Compound & Symmetry & Method & Remark & Formation energy [eV/atom] \\
\hline
Mg3MnO4 & Pmmm & optB86b-vdW & doubtful: it includes the strain energy of another functional's geometry & -2.58 \\
RbK4CuBi2 & R-3m & PBEsol+D3 & - & -0.31 \\
Zr3TaIn2C2 & P3m1 & r2SCAN meta-GGA & - & -0.77 \\
BaZn7O8 & P3m1 & MACE-MPA-0 (machine-learned potential) & - & -1.62 \\
Co6Ga2Al & C2/m & r2SCAN meta-GGA & - & -0.11 \\
PbGe3S2Te2 & R-3m & WC & doubtful: it includes the strain energy of another functional's geometry & -0.32 \\
Ba4SbTe2I & I4/mmm & mBEEF & - & -1.86 \\
RbKCuP & P21/m & DFT (PBEsol) & - & -0.30 \\
Ti3Si & Fm-3m & r2SCAN meta-GGA & - & -0.37 \\
La2V2Si3 & C2/m & PET-OMat-S (machine-learned potential) & - & -0.30 \\
HgPbMg2Te4 & C2/m & SG4 & - & -0.46 \\
MgZnTiO4 & Cm & WC & doubtful: it includes the strain energy of another functional's geometry & -2.56 \\